Calculations on ScAlN2 (space group R-3m) (-1.6% biaxial strain in the (0001) plane) with DFT (PBEsol) yield a cell volume per atom of 9.5 A^3/atom.